DFT results

amorphous In-Ga mixed oxide with a molar In-to-Ga ratio of 2:1, Ga atom (bonded to 4 O; 3.52 Å from the defect) at interstitial H (charge -1; as a hydroxyl; nearest metals Ga at 2.3 Å, In at 2.6 Å, Ga at 2.7 Å, In at 3.0 Å and Ga at 3.5 Å) by DFT-r2SCAN (remark: not checked against measurements; a learned potential made the glass; it may ionize in a larger cell; metals trap two of the electrons, and in HSE06 such forms are almost never as stable as charge +1; includes a lasting rearrangement of the glass; without the cell's charged background, about 0.2 eV higher per unit of positive charge; with the core hole its sign may differ) => initial-state ΔBE(Ga 1s) vs. the Ga mean in the defect-free film 0.10 eV, initial-state ΔBE(Ga 1s) vs. the same atom without the defect 0.00 eV